Simulation summary

Crystal, Case, Functional, Remark, d_min(In–As) [angstrom], In-As bond length (max) [angstrom], Length of the In-Cl bond to the adsorbed species [angstrom]
clean InAs(110) surface, "surface In atom (bonded to 3 As, and to Cl of the adsorbate; 0.3 Å below the adsorbate-free surface's top heavy atom) beside the adsorbed product of the step MoO2Cl2 → MoO2Cl* + Cl*, coverage 0.64 per nm²", r2SCAN+rVV10, the product may have lower forms, 2.60, 2.82, 2.38